Calculated properties

At the revTPSS level, a (112̄0)-oriented SnPb₄SSe₄ surface in R3m, no. 160 (film thickness 4.3 Å) shows an ionization potential of 4.6 eV.
According to HSE06, a (110)-oriented PbZrO₄ surface in I4₁md, no. 109 (film thickness 7.4 Å) has an ionization potential of 8.5 eV.
According to PBEsol, a (112̄0)-oriented Zn₂CdS₂Te surface in P3m1, no. 156 (film thickness 8.1 Å) has an ionization potential of 5.5 eV.
According to HSE06, the (001) surface of KCuS in Pnma (15.5 Å film) has an ionization potential of 4.5 eV.
At the PBEsol level, a sheet of InSiTe₃ shows an ionization potential of 5.2 eV.
According to r2SCAN, the (110) surface of CsVCl6 in F-43m (10.6 Å film) has an ionization potential of 7.4 eV.
At the HSE06 level, the (001) surface of dilithium peroxide (LiO) in Pnma, no. 62 (film thickness 6.2 Å) shows an ionization potential of 4.9 eV.
At the r2SCAN-L level, a sheet of Sn₃Ti₂S₄Se₆ in Cm, no. 8 (N = 2 layers) (remark: doubtful) shows an ionization potential of 6.0 eV.
At the TPSS level, a sheet of SnTeS4 in Pmn21 (3 layers) shows an ionization potential of 5.9 eV.
According to LDA, the (100) surface of silver zinc phosphate (AgZnPO₄) in I4̄, no. 82 (film thickness 5.1 Å) has an ionization potential of 7.1 eV.
According to HISS, a (100)-oriented ordered In₀.₈Ga₀.₂As surface in I4̄, no. 82 (film thickness 19.0 Å) has an ionization potential of 5.1 eV.
At the r2SCAN+D3(BJ) level, a sheet of ZrSnS2Se2 in Pmn21 (1 layer) shows an ionization potential of 6.5 eV.
At the HSE06 level, a (110)-oriented PbClBr surface in Pnma, no. 62 (film thickness 5.9 Å) shows an ionization potential of 7.3 eV.
According to MS2, a sheet of Sn₂ZrS₂Se₄ (remark: doubtful) has an ionization potential of 6.3 eV.
According to HISS, a (112̄0)-oriented LaOH surface in R3̄m, no. 166 (film thickness 4.0 Å) has an ionization potential of 5.6 eV.
According to HSE06, the (001) surface of nickel tungsten oxide (NiWO₄) in P2₁/c, no. 14 (film thickness 7.5 Å) (remark: doubtful: the cell's symmetry or starting geometry may have kept it from a lower structure) has an ionization potential of 7.9 eV.